magnesium substituted on the Cu sublattice at the symmetric (101)[010] tilt grain boundary in θ-CuAl2 (1.08 at/nm² of solute) was studied in RPBE (remark: not checked against measurements; a lower structure of the clean boundary exists), where its segregation energy from the same sort of site in bulk CuAl2 (negative if bound) (most stable site) equals -0.32 eV.